Computed values

Crystal & Space group & Case & Functional & Remark & V/N [Å³ per atom] \\
\hline
tetragonal Bi$_{2}$RuVO$_{6}$ & P4/mmm, No. 123 & under 12 GPa & r2SCAN meta-GGA & doubtful & 11.4 \\